GaAl7P2As6 in Pm was studied in PET-OMAD-S (machine-learned potential), where its G_VRH equals 37.09 GPa, its Hill-averaged Young's modulus equals 94.63 GPa, its Voigt-Reuss-Hill Poisson ratio ν_VRH equals 0.276, its calculated Vickers hardness (empirical relation) equals 5.600 GPa, its longitudinal wave speed cL in a polycrystal equals 5.772 km/s and its vt (polycrystal) equals 3.212 km/s.
Within SevenNet-l3i5 (machine-learned potential), PbZn2O3 in No. 71 is found to have a G_VRH of 38.45 GPa, a Hill-averaged Young's modulus of 104.2 GPa, a Voigt-Reuss-Hill Poisson ratio ν_VRH of 0.355, a longitudinal wave speed cL in a polycrystal of 4.596 km/s, a vt (polycrystal) of 2.179 km/s and an elastic Debye temperature θD of 308.9 K.
K2BaPtO4 in No. 119 was studied in SevenNet-0 (machine-learned potential), where its G_VRH equals 21.32 GPa, its Hill-averaged Young's modulus equals 56.64 GPa, its elastic stiffness coefficient c11 equals 111.2 GPa, its elastic stiffness coefficient c12 equals 59.72 GPa, its elastic stiffness coefficient c13 equals 25.47 GPa and its elastic stiffness coefficient c33 equals 74.28 GPa.
TaMoN2 in No. 187 was studied in PET-OMat-S (machine-learned potential), where its G_VRH equals 183.4 GPa, its Hill-averaged Young's modulus equals 469.0 GPa, its elastic stiffness coefficient c11 equals 600.9 GPa, its elastic stiffness coefficient c12 equals 211.8 GPa, its elastic stiffness coefficient c13 equals 221.8 GPa and its elastic stiffness coefficient c33 equals 673.0 GPa.
Within rev-vdW-DF2, CsInBiH in No. 156 is found to have a G_VRH of 11.01 GPa, a Hill-averaged Young's modulus of 27.78 GPa, an elastic stiffness coefficient c11 of 46.30 GPa, an elastic stiffness coefficient c12 of 16.41 GPa, an elastic stiffness coefficient c13 of 11.09 GPa and an elastic stiffness coefficient c33 of 20.92 GPa.
Ti2Co4ZnAl in No. 123 was studied in MACE-MPA-0 (machine-learned potential), where its G_VRH equals 74.38 GPa, its Hill-averaged Young's modulus equals 195.9 GPa, its elastic stiffness coefficient c11 equals 288.7 GPa, its elastic stiffness coefficient c12 equals 100.2 GPa, its elastic stiffness coefficient c13 equals 156.4 GPa and its elastic stiffness coefficient c33 equals 205.6 GPa.
HfTaAl in No. 194 (keeping the HfZrAl lattice) was studied in DFT-r2SCAN, where its G_VRH equals 59.72 GPa, its Hill-averaged Young's modulus equals 149.5 GPa, its elastic stiffness coefficient c11 equals 193.8 GPa, its elastic stiffness coefficient c12 equals 89.91 GPa, its elastic stiffness coefficient c13 equals 29.03 GPa and its elastic stiffness coefficient c33 equals 220.3 GPa.
La2FeAlO6 in No. 12 was studied in MACE-MPA-0 (machine-learned potential), where its G_VRH equals 68.78 GPa, its Hill-averaged Young's modulus equals 180.7 GPa, its Voigt-Reuss-Hill Poisson ratio ν_VRH equals 0.314, its longitudinal wave speed cL in a polycrystal equals 6.296 km/s, its vt (polycrystal) equals 3.281 km/s and its elastic Debye temperature θD equals 479.2 K.
Within PET-OMAD-S+D3(BJ) (machine-learned potential), ordered AlSe0.5S0.5 in No. 11 is found to have a G_VRH of 17.85 GPa, a Hill-averaged Young's modulus of 46.28 GPa and a Voigt-Reuss-Hill Poisson ratio ν_VRH of 0.297.
Sc2In3AlN6 in No. 156 was studied in SevenNet-l3i5 (machine-learned potential), where its G_VRH equals 90.20 GPa, its Hill-averaged Young's modulus equals 233.7 GPa, its elastic stiffness coefficient c11 equals 319.5 GPa, its elastic stiffness coefficient c12 equals 138.3 GPa, its elastic stiffness coefficient c13 equals 113.8 GPa and its elastic stiffness coefficient c33 equals 343.7 GPa.
Within SevenNet-l3i5 (machine-learned potential), Ba2AsBr in R-3m is found to have a G_VRH of 8.42 GPa, a Hill-averaged Young's modulus of 21.81 GPa, an elastic stiffness coefficient c11 of 49.63 GPa, an elastic stiffness coefficient c12 of 18.17 GPa, an elastic stiffness coefficient c13 of 16.61 GPa and an elastic stiffness coefficient c33 of 12.67 GPa.
Within PET-OMat-S (machine-learned potential), Ru2CoAl3 in No. 123 is found to have a G_VRH of 99.40 GPa, a Hill-averaged Young's modulus of 252.9 GPa, an elastic stiffness coefficient c11 of 276.1 GPa, an elastic stiffness coefficient c12 of 130.1 GPa, an elastic stiffness coefficient c13 of 138.8 GPa and an elastic stiffness coefficient c33 of 298.9 GPa.
Within SevenNet-0 (machine-learned potential), n = 3 Ruddlesden-Popper Ba4Pb3O10 is found to have a G_VRH of 52.63 GPa, a Hill-averaged Young's modulus of 131.8 GPa, an elastic stiffness coefficient c11 of 177.3 GPa, an elastic stiffness coefficient c12 of 37.92 GPa, an elastic stiffness coefficient c13 of 47.74 GPa and an elastic stiffness coefficient c33 of 177.6 GPa.
Within N12, Ba6SnO8 in No. 225 is found to have a G_VRH of 37.45 GPa, a Hill-averaged Young's modulus of 96.79 GPa, an elastic stiffness coefficient c11 of 130.2 GPa, an elastic stiffness coefficient c12 of 51.24 GPa and an elastic stiffness coefficient c44 of 36.16 GPa.
Within SevenNet-0 (machine-learned potential), ScNbO4 in C2/c is found to have a G_VRH of 51.97 GPa, a Hill-averaged Young's modulus of 138.5 GPa, a relative energy vs. the P-4m2 polymorph of -105.7 meV/atom, a Voigt-Reuss-Hill Poisson ratio ν_VRH of 0.332, a longitudinal wave speed cL in a polycrystal of 6.507 km/s and a vt (polycrystal) of 3.263 km/s.
InAl5PSb5 in No. 156 (keeping the InGa5PSb5 lattice) was studied in DFT-r2SCAN, where its G_VRH equals 31.37 GPa, its Hill-averaged Young's modulus equals 80.18 GPa, its elastic stiffness coefficient c11 equals 105.3 GPa, its elastic stiffness coefficient c12 equals 39.53 GPa and its elastic stiffness coefficient c13 equals 33.06 GPa.
Within DFT-r2SCAN, LuSbO4 in No. 141 (keeping the LuVO4 lattice) is found to have a G_VRH of 49.73 GPa, a Hill-averaged Young's modulus of 138.9 GPa, an elastic stiffness coefficient c11 of 352.4 GPa, an elastic stiffness coefficient c12 of 106.7 GPa, an elastic stiffness coefficient c13 of 171.0 GPa and an elastic stiffness coefficient c33 of 454.4 GPa.
Co4ZnGaN2 in No. 187 was studied in PET-OMat-S (machine-learned potential), where its G_VRH equals 66.58 GPa, its Hill-averaged Young's modulus equals 178.4 GPa, its elastic stiffness coefficient c11 equals 252.9 GPa, its elastic stiffness coefficient c12 equals 130.0 GPa, its elastic stiffness coefficient c13 equals 151.7 GPa and its elastic stiffness coefficient c33 equals 315.1 GPa.
TiGe2O6 in No. 162 was studied in MACE-MPA-0 (machine-learned potential), where its G_VRH equals 120.8 GPa, its Hill-averaged Young's modulus equals 303.3 GPa, its elastic stiffness coefficient c11 equals 386.4 GPa, its elastic stiffness coefficient c12 equals 157.1 GPa, its elastic stiffness coefficient c13 equals 128.5 GPa and its elastic stiffness coefficient c33 equals 286.6 GPa.
Co2FeNi6 in No. 12 was studied in EAM (force field), where its G_VRH equals 73.63 GPa, its Hill-averaged Young's modulus equals 193.3 GPa, its Voigt-Reuss-Hill Poisson ratio ν_VRH equals 0.313, its longitudinal wave speed cL in a polycrystal equals 5.541 km/s, its vt (polycrystal) equals 2.892 km/s and its elastic Debye temperature θD equals 432.9 K.
TlScF6 in No. 148 was studied in DFT-r2SCAN, where its G_VRH equals 18.50 GPa, its Hill-averaged Young's modulus equals 41.27 GPa, its elastic stiffness coefficient c11 equals 34.70 GPa, its elastic stiffness coefficient c12 equals -6.02 GPa and its elastic stiffness coefficient c13 equals 20.77 GPa.
Mg4La4CdHg3In4 in No. 215 was studied in DFT-HSE06 (remark: doubtful: differences from other cells or methods may come from unequal k-meshes, smearings or other settings), where its G_VRH equals 14.39 GPa, its Hill-averaged Young's modulus equals 39.40 GPa, its elastic stiffness coefficient c11 equals 65.61 GPa, its elastic stiffness coefficient c12 equals 42.58 GPa and its elastic stiffness coefficient c44 equals 16.69 GPa.
Co2Pt3 in No. 12 was studied in EAM (force field), where its G_VRH equals 70.98 GPa, its Hill-averaged Young's modulus equals 195.1 GPa, its Voigt-Reuss-Hill Poisson ratio ν_VRH equals 0.374, its longitudinal wave speed cL in a polycrystal equals 4.489 km/s, its vt (polycrystal) equals 2.012 km/s and its elastic Debye temperature θD equals 285.1 K.
Within DFT-PBEsol, Pb4HgSeTe4 in No. 139 is found to have a G_VRH of 21.78 GPa, a Hill-averaged Young's modulus of 55.78 GPa, an elastic stiffness coefficient c11 of 66.33 GPa, an elastic stiffness coefficient c12 of 41.32 GPa, an elastic stiffness coefficient c13 of 12.51 GPa and an elastic stiffness coefficient c33 of 117.5 GPa.
Within MACE-MPA-0 (machine-learned potential), CsSrSb in No. 194 is found to have a G_VRH of 16.19 GPa, a Hill-averaged Young's modulus of 39.88 GPa, an elastic stiffness coefficient c11 of 49.89 GPa, an elastic stiffness coefficient c12 of 18.01 GPa, an elastic stiffness coefficient c13 of 16.08 GPa and an elastic stiffness coefficient c33 of 30.36 GPa.
MgV2O4 in No. 160 was studied in PET-OMat-S (machine-learned potential) (remark: not the ground state), where its G_VRH equals 55.76 GPa, its Hill-averaged Young's modulus equals 149.8 GPa, its elastic stiffness coefficient c11 equals 256.3 GPa, its elastic stiffness coefficient c12 equals 128.6 GPa, its elastic stiffness coefficient c13 equals 103.4 GPa and its elastic stiffness coefficient c33 equals 253.9 GPa.
Within MACE-MPA-0 (machine-learned potential), K2InBiI6 in No. 146 is found to have a G_VRH of 4.01 GPa, a Hill-averaged Young's modulus of 10.86 GPa, an elastic stiffness coefficient c11 of 19.90 GPa, an elastic stiffness coefficient c12 of 11.06 GPa, an elastic stiffness coefficient c13 of 10.80 GPa and an elastic stiffness coefficient c33 of 12.58 GPa.
Cr4AlN3 in No. 194 was studied in MACE-MPA-0 (machine-learned potential), where its G_VRH equals 84.48 GPa, its Hill-averaged Young's modulus equals 214.0 GPa, its elastic stiffness coefficient c11 equals 248.1 GPa, its elastic stiffness coefficient c12 equals 82.13 GPa, its elastic stiffness coefficient c13 equals 111.4 GPa and its elastic stiffness coefficient c33 equals 275.6 GPa.
Within MACE-MPA-0 (machine-learned potential), RbPrCdSe3 in No. 63 is found to have a G_VRH of 11.27 GPa, a Hill-averaged Young's modulus of 28.32 GPa, a Voigt-Reuss-Hill Poisson ratio ν_VRH of 0.257, a longitudinal wave speed cL in a polycrystal of 2.651 km/s, a vt (polycrystal) of 1.517 km/s and an elastic Debye temperature θD of 157.2 K.
Within MACE-MPA-0 (machine-learned potential), Mn2Fe3Zn3 in Pmmm is found to have a G_VRH of 52.68 GPa, a Hill-averaged Young's modulus of 138.1 GPa, a Voigt-Reuss-Hill Poisson ratio ν_VRH of 0.310, a longitudinal wave speed cL in a polycrystal of 5.003 km/s, a vt (polycrystal) of 2.623 km/s and an elastic Debye temperature θD of 373.1 K.
Within PET-OMat-S (machine-learned potential), SrPd3Ge in No. 74 is found to have a G_VRH of 27.85 GPa, a Hill-averaged Young's modulus of 74.42 GPa, a Voigt-Reuss-Hill Poisson ratio ν_VRH of 0.336, a longitudinal wave speed cL in a polycrystal of 3.892 km/s, a vt (polycrystal) of 1.933 km/s and an elastic Debye temperature θD of 232.8 K.
Within DFT-PBEsol, Mg2TaPt4Si3 in No. 115 is found to have a G_VRH of 34.42 GPa, a Hill-averaged Young's modulus of 96.50 GPa, an elastic stiffness coefficient c11 of 189.4 GPa, an elastic stiffness coefficient c12 of 142.7 GPa, an elastic stiffness coefficient c13 of 137.4 GPa and an elastic stiffness coefficient c33 of 286.1 GPa.